Computed values

DFT (r2SCAN) gives zinc incorporated on the gallium sublattice in As4 Ga2 Sr3 (space group C2/m) (1 in 6) a N(E) within ~0.4 eV of E_F of 0.227 states/eV per atom. r2SCAN+D3(BJ) predicts that a neutral tin-site vacancy in Cu1 Pd2 Sn1 (space group P4/mmm) (32-atom cell) has a N(E) within ~0.4 eV of E_F of 0.367 states/eV per atom. r2SCAN+D4 predicts that Ba6 F2 N1 O3 (space group C2/m) has a N(E) within ~0.4 eV of E_F of 0.191 states/eV per atom. optB88-vdW predicts that a neutral N interstitial in W8Mo (space group I4/mmm) (27-atom cell) has a N(E) within ~0.4 eV of E_F of 0.587 states/eV per atom.